Calculated properties

formula; symmetry; case; functional; remark; result
chalcopyrite lithium indium ditelluride(110) surface; -; 9.2 Å film; DFT (r2SCAN); doubtful: it includes the strain energy of another functional's geometry; surface energy 0.33 J/m2
cesium dichloroiodate (CsICl2); R-3m, No. 166; (11-20) surface, 15.0 Å film; DFT (LDA); -; surface energy 0.14 J/m2
aluminum sulfide Al6S7; P21/m, No. 11; -; DFT (PBEsol); -; volume 17.8 Å³/atom
ilmenite-type MgSnO3; R-3; (0001) surface, 14.1 Å film; DFT (LDA); -; surface energy 1.22 J/m2